At the r2SCAN+rVV10 level, PrScO3(101) deposited on SrBi2Ta2O9(100) shows a shortest distance across of 2.10 Å.
At the r2SCAN+rVV10 level, V2AlC(0001) deposited on MgAl2O4(111) shows a shortest distance across of 2.06 Å.
At the r2SCAN+rVV10 level, HoHg(110) deposited on MgO(100), lattice match 2 shows a shortest distance across of 2.31 Å.
According to r2SCAN+rVV10, Rh(100) deposited on monoclinic HfO2(10-1) has a shortest distance across of 2.02 Å and an interface dipole of 0.724 eV.
At the r2SCAN+rVV10 level, P63/mmc Ti(0001) on C2/m In2Ge2O7(010), fit 3 shows a shortest distance across of 1.91 Å and an interface dipole of 0.461 eV.
At the r2SCAN+rVV10 level, YPt2(100) deposited on BeS(100) shows a shortest distance across of 2.14 Å and an interface dipole of -0.745 eV.
At the r2SCAN+rVV10 level, P6/mmm TaB2(10-12) on Fm-3m CaS(100) shows a shortest distance across of 2.55 Å and an interface dipole of 1.50 eV.
At the r2SCAN+rVV10 level, I4/mmm In(110) on P-43m Cu3TaS4(100) shows a shortest distance across of 2.70 Å.